AlI3 adsorbed on Al-terminated Al3Ti(110) precovered with 15.0 F per nm², 1.4 nm² cell
functional: rev-vdW-DF2
remark: the surface itself rearranges; it may split as it lands; the layer has a lower arrangement that the search missed; may include a further rebuilding of the surface
Al–I bond length in the adsorbate: 2.52 angstrom